DFT results

crystal	space group	case	theory	remark	result	experimental value
tetragonal ordered Ge0.25Si0.75	P-4m2	carbon interstitial (C_i), an ordered alloy	r2SCAN with HSE06 band edges	a lower state may be missing; a charge may not be stable; this method missed its lab check	ε(−/0) − E_v 0.88 eV; E_c − ε(−/0) 0.05 eV	-
CH occupying one selenium site in suspended monolayer InSe	-	-	DFT-HSE06	such values missed their lab check	ε(0/+) − E_v 0.54 eV; E_c − ε(0/+) 1.72 eV; (+1/0) transition level referenced to vacuum -5.89 eV; ε(−/0) − E_v 0.76 eV; E_c − ε(−/0) 1.51 eV; (0/-1) transition level referenced to vacuum -5.68 eV	-
Pb2ZrTiO6	R3m	Sn on Pb's site, on the 3a site with 9 O neighbours at a mean 2.77 Å	r2SCAN with HSE06 band edges	the host's gap is unsure	ε(0/2+) − E_v 1.35 eV; E_c − ε(0/2+) 2.53 eV	-
MgO	Fm-3m	interstitial Zn	r2SCAN with HSE06 band edges	a lower state may be missing; the host's gap may be too narrow	ε(+/2+) − E_v 4.99 eV; E_c − ε(+/2+) 1.55 eV; ε(0/+) − E_v 5.35 eV; E_c − ε(0/+) 1.19 eV	-
tetragonal rutile SnO2	-	silver on the tin site (AgSn), in its lowest form at each charge	DD-r2SCAN	not checked against measurements	ε(−/0) − E_v 1.88 eV; rate of change with pressure of E_T − E_V for the (0/-1) level 29 meV/GPa; pressure coefficient of the (0/-1) transition level relative to the conduction band, as depth below the CBM 24 meV/GPa	-
alpha-Al2O3	-	ruthenium interstitial (Ru_i), net spin 2 μB at charge +4 and 1 μB at charge +3	DD-r2SCAN	the same atoms are lower as another defect; it has rearranged away from the named sites; an unsure charge correction	ε(3+/4+) − E_v 1.91 eV; E_c − ε(3+/4+) 8.24 eV	-
rhombohedral YOF	-	sulfur on the oxygen site (SO)	DD-RSH-CAM	an unsure finite-size correction; the host's gap may be too wide	ε(2+/6+) − E_v 2.73 eV; E_c − ε(2+/6+) 5.80 eV	-
zinc-blende AlP	F-43m	zinc interstitial (Zn_i)	DFT-HSE06	a lower state may be missing; may be too deep; a charge may not be stable; a less sure level; this method missed its lab check	ε(+/2+) − E_v 1.69 eV; E_c − ε(+/2+) 0.60 eV; ε(0/+) − E_v 1.84 eV; E_c − ε(0/+) 0.44 eV	-
wurtzite GaN	-	nitrogen interstitial (N_i), in its lowest form at each charge	DFT-r2SCAN	not checked against measurements	ε(−/0) − E_v 2.04 eV; rate of change with pressure of E_T − E_V for the (0/-1) level 2 meV/GPa; pressure coefficient of the (0/-1) transition level relative to the conduction band, as depth below the CBM 34 meV/GPa	-
Zn on Mo's site in free-standing monolayer 2H-MoTe2	-	-	r2SCAN+rVV10	such values missed their lab check	ε(0/+) − E_v 0.08 eV; E_c − ε(0/+) 1.09 eV; (+1/0) transition level referenced to vacuum -4.99 eV; ε(−/0) − E_v 0.68 eV; E_c − ε(−/0) 0.49 eV; (0/-1) transition level referenced to vacuum -4.39 eV	-
monoclinic InGaZnO4	P2/m	tungsten on the gallium site (WGa), with its cations ordered, net spin 0 μB at charge +3 and 1 μB at charge +2	DFT-r2SCAN	this method missed its lab check	ε(2+/3+) − E_v 1.46 eV; E_c − ε(2+/3+) 0.34 eV	-
hexagonal La2O3	P-3m1	interstitial N	DFT-HSE06	a lower state may be missing; the guest may have taken a host atom's site; r2SCAN misplaces the host's 4f levels; the host's gap may be too narrow; this method missed its lab check	ε(3−/−) − E_v 3.27 eV; E_c − ε(3−/−) 2.01 eV	-
diamond-cubic Ge	Fd-3m	Ni on Ge's site, net spin 2 μB at charge 0 and 1 μB at charge -1	DD-r2SCAN	the spin is unsure	ε(−/0) − E_v 0.20 eV; E_c − ε(−/0) 0.50 eV	Ge (Fd-3m): defect level above the valence band = 0.23 eV (for Ni, acceptor), defect level below the conduction band = 0.31 eV (for Ni, acceptor)
diamond (C)	-	substitutional osmium (OsC), net spin 0 μB at charge 0 and 1 μB at charge -1	DD-r2SCAN	-	ε(−/0) − E_v 5.25 eV; E_c − ε(−/0) 0.34 eV	-
AlSb	F-43m	Ru on Al's site	G0W0 from r2SCAN + r2SCAN+rVV10 relaxation energies	spin-orbit coupling matters here, and is left out; less sure for a partly filled d or f shell; a charge may not be stable; not converged with the cell's size; not checked against measurements	ε(−/0) − E_v 1.38 eV	-
bixbyite Y2O3	-	aluminum on the yttrium site (AlY), in its lowest form at each charge	DD-r2SCAN	not checked against measurements	ε(0/+) − E_v 1.62 eV; rate of change with pressure of E_T − E_V for the (+1/0) level -10 meV/GPa; pressure coefficient of the (+1/0) transition level relative to the conduction band, as depth below the CBM 39 meV/GPa	-
orthorhombic Sb2Se3	Pnma	arsenic on the antimony site (AsSb), on the 4c site with 5 Se neighbours at a mean 2.84 Å	r2SCAN+rVV10 with HSE06 band edges	a charge may not be stable	ε(0/2+) − E_v 0.08 eV; E_c − ε(0/2+) 1.33 eV; ε(2−/0) − E_v 1.36 eV; E_c − ε(2−/0) 0.05 eV	-
β-Si3N4	P63/m	interstitial Zn	DD-RSH-CAM	a lower state may be missing; a charge may not be stable; the carriers may be the host's own; this method missed its lab check	ε(3−/2−) − E_v 6.72 eV; E_c − ε(3−/2−) 0.16 eV	-
Y substituting for W adjacent to V_S in free-standing monolayer 2H-WS2	-	-	r2SCAN+rVV10+SOC	such values missed their lab check	ε(2−/−) − E_v 1.71 eV; E_c − ε(2−/−) 0.00 eV; (-1/-2) transition level referenced to vacuum -4.01 eV	-
4H-SiC	P63mc	oxygen interstitial neighboring chlorine on the carbon site (O_i–Cl_C), in its lowest form at each charge	DFT-r2SCAN	not checked against measurements	ε(0/+) − E_v 2.12 eV; rate of change with pressure of E_T − E_V for the (+1/0) level 2 meV/GPa; pressure coefficient of the (+1/0) transition level relative to the conduction band, as depth below the CBM 0 meV/GPa	-
c-Si	-	substitutional carbon neighboring substitutional arsenic (CSi–AsSi), net spin 1 μB at charge 0 and 0 μB at charge -1	DD-r2SCAN	the pair isn't bound at some charges	ε(−/0) − E_v 0.90 eV; E_c − ε(−/0) 0.25 eV	-
tetragonal BaTiO3	P4mm	carbon on the oxygen site (CO), on the 2c site with 2 Ti neighbours at a mean 1.99 Å	G0W0 from r2SCAN + r2SCAN relaxation energies	the perfect host is probably unstable at 0 K; a charge may not be stable; the host's gap is unsure; not converged with the cell's size; not checked against measurements	ε(2−/−) − E_v 2.31 eV	-
Mg on W's site in free-standing monolayer 2H-WSe2	-	-	dielectric-dependent range-separated hybrid r2SCAN	such values missed their lab check	ε(0/+) − E_v 0.38 eV; E_c − ε(0/+) 2.20 eV; (+1/0) transition level referenced to vacuum -5.39 eV; ε(−/0) − E_v 1.19 eV; E_c − ε(−/0) 1.39 eV; (0/-1) transition level referenced to vacuum -4.58 eV	-
alpha-TeO2	-	tantalum on the tellurium site (TaTe)	r2SCAN with HSE06 band edges	spin-orbit coupling matters here, and is left out; less sure for a partly filled d or f shell; the host's gap may be too narrow; this method missed its lab check	ε(−/+) − E_v 2.56 eV; E_c − ε(−/+) 1.61 eV	-
Fe substituting for Mo adjacent to V_S in free-standing monolayer 2H-MoS2	-	-	dielectric-dependent range-separated hybrid r2SCAN	such values missed their lab check	ε(0/+) − E_v 0.66 eV; E_c − ε(0/+) 2.09 eV; (+1/0) transition level referenced to vacuum -6.00 eV; ε(−/0) − E_v 1.73 eV; E_c − ε(−/0) 1.02 eV; (0/-1) transition level referenced to vacuum -4.93 eV	-
wurtzite BeO	P63mc	copper on the beryllium site (CuBe)	r2SCAN with HSE06 band edges	less sure for a partly filled d or f shell; the host's gap may be too narrow; this method missed its lab check	ε(0/+) − E_v 1.73 eV; E_c − ε(0/+) 7.84 eV; ε(−/0) − E_v 4.17 eV; E_c − ε(−/0) 5.40 eV	-
C on S's site in free-standing monolayer 1T-HfS2	-	-	DFT-HSE06	the same atoms are lower as another defect; one charge is never the lowest in HSE06 (negative U); such values missed their lab check	ε(−/0) − E_v 1.37 eV; E_c − ε(−/0) 0.81 eV; (0/-1) transition level referenced to vacuum -5.68 eV	-
N_O in free-standing monolayer BiOCl	-	-	r2SCAN+rVV10+SOC	one charge is never the lowest in HSE06 (negative U); such values missed their lab check	ε(+/2+) − E_v 0.97 eV; E_c − ε(+/2+) 1.88 eV; (+2/+1) transition level referenced to vacuum -6.77 eV; ε(0/+) − E_v 0.43 eV; E_c − ε(0/+) 2.41 eV; (+1/0) transition level referenced to vacuum -7.30 eV	-
beta-Ga2O3	-	rhenium on the gallium site (ReGa), on the 4i site with 6 O neighbours at a mean 2.00 Å	DD-RSH-CAM	spin-orbit coupling matters here, and is left out; less sure for a partly filled d or f shell; the carriers may be the host's own; a charge may not be stable; the host's gap may be too wide	ε(3+/4+) − E_v 1.04 eV; E_c − ε(3+/4+) 4.70 eV	-
zinc-blende InAs	F-43m	chlorine interstitial (Cl_i)	DD-RSH-CAM + a hydrogenic model with r2SCAN's band mass	a lower state may be missing; spin-orbit coupling matters here, and is left out; this method missed its lab check	ε(0/+) − E_v 0.53 eV; E_c − ε(0/+) 0.00 eV	-
B-Nb2O5	-	calcium on the niobium site (CaNb)	DFT-HSE06	a charge may not be stable; the host's gap is unsure	ε(2−/−) − E_v 1.24 eV; E_c − ε(2−/−) 2.93 eV; ε(3−/2−) − E_v 1.36 eV; E_c − ε(3−/2−) 2.81 eV	-
interstitially incorporated Cu in amorphous LaAlO3	-	mean over cells' lowest sites	r2SCAN+rVV10 on r2SCAN geometries	not checked against measurements; a learned potential made the glass	ε(+/2+) − E_v 1.35 eV; ε(−/+) − E_v 3.22 eV	-